Computed values

AlMnLa₂O₆ (space group P4/mmm, no. 123) by CHGNet 0.3.0 (machine-learned potential) → c44 76.19 GPa, ν_VRH 0.331, speed of sound (longitudinal, polycrystalline) 6.526 km s⁻¹, transverse sound velocity v_t of the polycrystalline aggregate 3.279 km s⁻¹, Debye temperature Θ_D from the average sound velocity 482.6 K
indium(II) telluride (space group P6₃/mmc, no. 194) by PET-OMAD-S+D3(BJ) (machine-learned potential) → c44 11.17 GPa, ν_VRH 0.294
cuprite (red copper oxide) by DFT-PBEsol → c44 4.69 GPa, ν_VRH 0.479, speed of sound (longitudinal, polycrystalline) 4.686 km s⁻¹ [experiment: C44 = 10.9 GPa (cubic), Poisson's ratio = 0.453 (Cu2O type, 293 K, Hill average from single-crystal elastic constants, ultrasonic pulse), longitudinal speed of sound = 4.5 km/s (single crystal)]
GaB₂N₂P (space group P3m1, no. 156) by PET-OMAD-S (machine-learned potential) → c44 124.8 GPa, ν_VRH 0.268, hardness (Vickers, empirical estimate) 16.79 GPa, speed of sound (longitudinal, polycrystalline) 9.036 km s⁻¹, transverse sound velocity v_t of the polycrystalline aggregate 5.085 km s⁻¹, Debye temperature Θ_D from the average sound velocity 790.5 K